First-principles data

crystal & symmetry & method & calculated band gap [eV] & expt. \\
\hline
VMoO5 & P1 & DFT-HSE06 & 1.85 & VMoO5 (P4/n): optical gap = 0.9 eV (direct allowed extrapolation, lower of two edges, photoacoustic spectroscopy) \\
Sr5O4 & I4/m & DFT-r2SCAN & 0.09 & - \\